We ran HSE06 on Ta on Si's site in diamond cubic Si [Fd-3m] (charge 0, spin 1/2, about D2d symmetry, nucleus: Si with 4 Si at 2.35 to 2.36 Å, 7.71 Å from the atom with the most spin, mean of 8 alike) and found that its net spin on the atom (in its Voronoi cell) is 0.001 electrons.